| Formula | Space group | Theory | Lattice constant a [Å] | c [Å] | Crystallographic density Dx [g cm⁻³] | Mean nearest-neighbour distance [Å] |
|---|---|---|---|---|---|---|
| tetragonal BaPd2CSe | #99 | PBEsol | 3.865 | 6.320 | 7.759 | 2.463 |